DFT results

vdW-DF-cx predicts that Li2TaNbO6 (R3) (-0.75% biaxial strain in the (11-20) plane) has a directionally averaged hole effective mass (harmonic mean) of 2.086 m_0.
PET-MAD-S 1.6 (machine-learned potential) predicts that Li5NCl2 (R-3m) (+0.75% uniaxial deformation along [1-100]) has an energy difference ΔE with respect to the unstrained lattice of 0.191 meV/atom and a σ_uniaxial (tensile > 0) of 0.595 GPa.